Calculated properties

Crystal  Space group  Case  Functional  Result
Zr<sub>4</sub>P  Pm-3m  -  OFR2  heat of formation -0.3 eV per atom
TiCo<sub>4</sub>Al<sub>3</sub>  P4/mmm  (110)-plane biaxial strain: -1.2%  PBEsol  mean atomic volume 11 Å^3/atom